DFT results

## melt-quenched amorphous InGaZnO<sub>4</sub> (quench rate 270 K/ps), Zn atom (neighbours O at 1.97, 2.01 and 2.01 Å; H at 1.80 Å; nearest metal Ga at 2.78 Å; 1.8 Å from the defect) at an O vacancy holding one H (charge +1; as H on metal; the missing O was bonded to 1 In, 1 Ga and 1 Zn; nearest metals Ga at 1.8 Å, Zn at 1.9 Å, In at 2.2 Å, Zn at 3.2 Å and Ga at 3.2 Å)
LAK on r2SCAN geometries results
remark: such values missed their lab check; a learned potential made the glass
quadrupole coupling C_Q of ⁶⁷Zn: -20.5 MHz
field-gradient asymmetry η: 0.75